DFT results

TiNiIn (P63/mmc)
functional: PET-OMat-S (machine-learned potential)
softest optical mode frequency at q = 0 (negative if unstable): 80.12 1/cm